DFT results

Q: What does r²SCAN+rVV10 shifted to the HSE06 gap give for monoclinic B2Ba3S6 (space group C2/m)?
A: The direct-transition absorption onset at α = 1 × 10⁴ cm⁻¹ is 3.37 eV, the theoretical absorption edge offset above Eg is 0.18 eV, the direct-transition absorption onset at α = 10 × 10⁴ cm⁻¹ is 3.90 eV, the direct contribution to the absorption coefficient at 589 nm is 0.00 per μm and the ideal solar cell efficiency for a 0.5 μm thick absorber with direct absorption only is 1.7 %.

Task: estimate the r²SCAN shifted to the HSE06 gap result for orthorhombic CuF8Na2Pd (space group Cmmm).
Answer: direct-transition absorption onset at α = 1 × 10⁴ cm⁻¹ 3.75 eV, theoretical absorption edge offset above Eg 0.09 eV, direct-transition absorption onset at α = 10 × 10⁴ cm⁻¹ 3.75 eV, direct contribution to the absorption coefficient at 589 nm 0.00 per μm and ideal solar cell efficiency for a 0.5 μm thick absorber with direct absorption only 0.4 %

Q: What does r²SCAN+U+rVV10 shifted to the HSE06 gap give for tetragonal Cl6InMnNa (space group P42nm)?
A: The direct-transition absorption onset at α = 1 × 10⁴ cm⁻¹ is 4.25 eV, the theoretical absorption edge offset above Eg is 0.26 eV, the direct-transition absorption onset at α = 10 × 10⁴ cm⁻¹ is 4.60 eV, the direct contribution to the absorption coefficient at 589 nm is 0.00 per μm and the ideal solar cell efficiency for a 0.5 μm thick absorber with direct absorption only is 0.0 %.

Q: What does r²SCAN+U+rVV10 shifted to the HSE06 gap give for triclinic Br4CsFeK (space group P-1)?
A: The direct-transition absorption onset at α = 1 × 10⁴ cm⁻¹ is 3.78 eV, the theoretical absorption edge offset above Eg is 0.22 eV, the direct-transition absorption onset at α = 10 × 10⁴ cm⁻¹ is 5.06 eV, the direct contribution to the absorption coefficient at 589 nm is 0.00 per μm and the ideal solar cell efficiency for a 0.5 μm thick absorber with direct absorption only is 0.4 %.

Task: estimate the r²SCAN shifted to the HSE06 gap result for rhombohedral F12Hf3ORb2 (space group R-3m).
Answer: direct-transition absorption onset at α = 1 × 10⁴ cm⁻¹ 8.42 eV, theoretical absorption edge offset above Eg 0.01 eV, direct-transition absorption onset at α = 10 × 10⁴ cm⁻¹ 8.42 eV, direct contribution to the absorption coefficient at 589 nm 0.00 per μm and ideal solar cell efficiency for a 0.5 μm thick absorber with direct absorption only 0.0 %

Q: What does r²SCAN+rVV10 shifted to the HSE06 gap give for monoclinic C13H16S5 (space group P21)?
A: The direct-transition absorption onset at α = 1 × 10⁴ cm⁻¹ is 2.85 eV, the theoretical absorption edge offset above Eg is 0.02 eV, the direct-transition absorption onset at α = 10 × 10⁴ cm⁻¹ is 2.85 eV, the direct contribution to the absorption coefficient at 589 nm is 0.00 per μm and the ideal solar cell efficiency for a 0.5 μm thick absorber with direct absorption only is 5.9 %.

Task: estimate the r²SCAN shifted to the HSE06 gap result for tetragonal Ba2FO3Sc (space group I4mm).
Answer: direct-transition absorption onset at α = 1 × 10⁴ cm⁻¹ 5.79 eV, theoretical absorption edge offset above Eg 0.75 eV, direct-transition absorption onset at α = 10 × 10⁴ cm⁻¹ 6.11 eV, direct contribution to the absorption coefficient at 589 nm 0.00 per μm and ideal solar cell efficiency for a 0.5 μm thick absorber with direct absorption only 0.0 %

Q: What does r²SCAN+rVV10 shifted to the HSE06 gap give for trigonal AgCl8Ga2In (space group P-3)?
A: The direct-transition absorption onset at α = 1 × 10⁴ cm⁻¹ is 5.17 eV, the theoretical absorption edge offset above Eg is 0.44 eV, the direct-transition absorption onset at α = 10 × 10⁴ cm⁻¹ is 5.64 eV, the direct contribution to the absorption coefficient at 589 nm is 0.00 per μm and the ideal solar cell efficiency for a 0.5 μm thick absorber with direct absorption only is 0.0 %.

Q: What does r²SCAN shifted to the HSE06 gap give for trigonal F6GaRbSr (space group P312)?
A: The direct-transition absorption onset at α = 1 × 10⁴ cm⁻¹ is 8.46 eV, the theoretical absorption edge offset above Eg is 0.36 eV, the direct-transition absorption onset at α = 10 × 10⁴ cm⁻¹ is 9.02 eV, the direct contribution to the absorption coefficient at 589 nm is 0.00 per μm and the ideal solar cell efficiency for a 0.5 μm thick absorber with direct absorption only is 0.0 %.

Task: estimate the r²SCAN shifted to the HSE06 gap result for monoclinic O7Ti2Tl2 (space group C2/m).
Answer: direct-transition absorption onset at α = 1 × 10⁴ cm⁻¹ 3.31 eV, theoretical absorption edge offset above Eg 0.15 eV, direct-transition absorption onset at α = 10 × 10⁴ cm⁻¹ 4.25 eV, direct contribution to the absorption coefficient at 589 nm 0.00 per μm and ideal solar cell efficiency for a 0.5 μm thick absorber with direct absorption only 1.9 %

Task: estimate the r²SCAN+rVV10 shifted to the HSE06 gap result for alpha-tetraphosphorus pentasulfide.
Answer: direct-transition absorption onset at α = 1 × 10⁴ cm⁻¹ 3.34 eV, theoretical absorption edge offset above Eg 0.15 eV, direct-transition absorption onset at α = 10 × 10⁴ cm⁻¹ 3.78 eV, direct contribution to the absorption coefficient at 589 nm 0.00 per μm and ideal solar cell efficiency for a 0.5 μm thick absorber with direct absorption only 2.0 %

Q: What does r²SCAN+U shifted to the HSE06 gap give for Ba2YFeO5 (space group P21/c)?
A: The direct-transition absorption onset at α = 1 × 10⁴ cm⁻¹ is 4.47 eV, the theoretical absorption edge offset above Eg is 0.08 eV, the direct-transition absorption onset at α = 10 × 10⁴ cm⁻¹ is 5.11 eV, the direct contribution to the absorption coefficient at 589 nm is 0.00 per μm and the ideal solar cell efficiency for a 0.5 μm thick absorber with direct absorption only is 0.0 %.

Task: estimate the r²SCAN shifted to the HSE06 gap result for trigonal NpO6YZn (space group P-31c).
Answer: direct-transition absorption onset at α = 1 × 10⁴ cm⁻¹ 2.90 eV, theoretical absorption edge offset above Eg 0.05 eV, direct-transition absorption onset at α = 10 × 10⁴ cm⁻¹ 3.81 eV, direct contribution to the absorption coefficient at 589 nm 0.00 per μm and ideal solar cell efficiency for a 0.5 μm thick absorber with direct absorption only 4.8 %

Q: What does r²SCAN+rVV10 shifted to the HSE06 gap give for orthorhombic CH3N2ORb (space group Pbca)?
A: The direct-transition absorption onset at α = 1 × 10⁴ cm⁻¹ is 6.42 eV, the theoretical absorption edge offset above Eg is 0.47 eV, the direct-transition absorption onset at α = 10 × 10⁴ cm⁻¹ is 6.80 eV, the direct contribution to the absorption coefficient at 589 nm is 0.00 per μm and the ideal solar cell efficiency for a 0.5 μm thick absorber with direct absorption only is 0.0 %.

Q: What does r²SCAN+rVV10 shifted to the HSE06 gap give for monoclinic BiCl8NaPb2 (space group P2/m)?
A: The direct-transition absorption onset at α = 1 × 10⁴ cm⁻¹ is 4.26 eV, the theoretical absorption edge offset above Eg is 0.42 eV, the direct-transition absorption onset at α = 10 × 10⁴ cm⁻¹ is 4.33 eV, the direct contribution to the absorption coefficient at 589 nm is 0.00 per μm and the ideal solar cell efficiency for a 0.5 μm thick absorber with direct absorption only is 0.0 %.

Task: estimate the r²SCAN shifted to the HSE06 gap with spin–orbit coupling result for LiBaIrF6 (space group P312).
Answer: direct-transition absorption onset at α = 1 × 10⁴ cm⁻¹ 5.17 eV, theoretical absorption edge offset above Eg 0.83 eV, direct-transition absorption onset at α = 10 × 10⁴ cm⁻¹ 8.84 eV, direct contribution to the absorption coefficient at 589 nm 0.00 per μm and ideal solar cell efficiency for a 0.5 μm thick absorber with direct absorption only 0.0 %

Task: estimate the r²SCAN shifted to the HSE06 gap result for glaserite-type rubidium lutetium double phosphate.
Answer: direct-transition absorption onset at α = 1 × 10⁴ cm⁻¹ 7.54 eV, theoretical absorption edge offset above Eg 0.99 eV, direct-transition absorption onset at α = 10 × 10⁴ cm⁻¹ 7.92 eV, direct contribution to the absorption coefficient at 589 nm 0.00 per μm and ideal solar cell efficiency for a 0.5 μm thick absorber with direct absorption only 0.0 %

Task: estimate the r²SCAN shifted to the HSE06 gap result for orthorhombic AlBCaO4 (space group Ccc2).
Answer: direct-transition absorption onset at α = 1 × 10⁴ cm⁻¹ 7.00 eV, theoretical absorption edge offset above Eg 0.41 eV, direct-transition absorption onset at α = 10 × 10⁴ cm⁻¹ 8.24 eV, direct contribution to the absorption coefficient at 589 nm 0.00 per μm and ideal solar cell efficiency for a 0.5 μm thick absorber with direct absorption only 0.0 %

Q: What does r²SCAN+rVV10 shifted to the HSE06 gap give for C30H26Co3O16 (space group P-1)?
A: The direct-transition absorption onset at α = 1 × 10⁴ cm⁻¹ is 2.95 eV, the theoretical absorption edge offset above Eg is 0.02 eV, the direct-transition absorption onset at α = 10 × 10⁴ cm⁻¹ is 3.96 eV, the direct contribution to the absorption coefficient at 589 nm is 0.00 per μm and the ideal solar cell efficiency for a 0.5 μm thick absorber with direct absorption only is 4.6 %.

Task: estimate the r²SCAN+rVV10 shifted to the HSE06 gap result for C22H18Br2N2O8 (space group C2/m).
Answer: direct-transition absorption onset at α = 1 × 10⁴ cm⁻¹ 3.88 eV, theoretical absorption edge offset above Eg 0.57 eV, direct-transition absorption onset at α = 10 × 10⁴ cm⁻¹ 3.94 eV, direct contribution to the absorption coefficient at 589 nm 0.00 per μm and ideal solar cell efficiency for a 0.5 μm thick absorber with direct absorption only 0.4 %

Q: What does r²SCAN+U shifted to the HSE06 gap give for triclinic Ba2FeHO14P4 (space group P1)?
A: The direct-transition absorption onset at α = 1 × 10⁴ cm⁻¹ is 4.18 eV, the theoretical absorption edge offset above Eg is 0.16 eV, the direct-transition absorption onset at α = 10 × 10⁴ cm⁻¹ is 4.26 eV, the direct contribution to the absorption coefficient at 589 nm is 0.00 per μm and the ideal solar cell efficiency for a 0.5 μm thick absorber with direct absorption only is 0.0 %.

Task: estimate the r²SCAN shifted to the HSE06 gap result for monoclinic BeF5Pu (space group C2/c).
Answer: direct-transition absorption onset at α = 1 × 10⁴ cm⁻¹ 3.87 eV, theoretical absorption edge offset above Eg 0.01 eV, direct-transition absorption onset at α = 10 × 10⁴ cm⁻¹ 6.84 eV, direct contribution to the absorption coefficient at 589 nm 0.00 per μm and ideal solar cell efficiency for a 0.5 μm thick absorber with direct absorption only 0.1 %

Task: estimate the r²SCAN+rVV10 shifted to the HSE06 gap result for rhombohedral Cl8In3Na3Zn (space group R-3m).
Answer: direct-transition absorption onset at α = 1 × 10⁴ cm⁻¹ 3.56 eV, theoretical absorption edge offset above Eg 0.50 eV, direct-transition absorption onset at α = 10 × 10⁴ cm⁻¹ 3.65 eV, direct contribution to the absorption coefficient at 589 nm 0.00 per μm and ideal solar cell efficiency for a 0.5 μm thick absorber with direct absorption only 0.9 %

Q: What does r²SCAN shifted to the HSE06 gap with spin–orbit coupling give for monoclinic BiF7Ge (space group P21)?
A: The direct-transition absorption onset at α = 1 × 10⁴ cm⁻¹ is 5.59 eV, the theoretical absorption edge offset above Eg is 0.20 eV, the direct-transition absorption onset at α = 10 × 10⁴ cm⁻¹ is 5.81 eV, the direct contribution to the absorption coefficient at 589 nm is 0.00 per μm and the ideal solar cell efficiency for a 0.5 μm thick absorber with direct absorption only is 0.0 %.